Calculated properties

Task: estimate the HSE06 result for Sn2SiGe (Imm2) (remark: doubtful: it includes the strain energy of another functional's geometry).
Answer: energy of mixing from SnGe and SnSi in the Imm2 structure 4.930 meV/atom